Zn2TeSe in No. 160, interstitial hydrogen (H(i)) | the study of a defect (r2SCAN+rVV10, against HSE06's band edges) | defect formation energy E_f (EF at midgap, most favorable chemical potentials): 2.20 eV
ReTeSe in P-1, interstitial H | the study of a defect (r2SCAN+rVV10, against HSE06's band edges) | defect formation energy E_f (EF at midgap, most favorable chemical potentials): 1.46 eV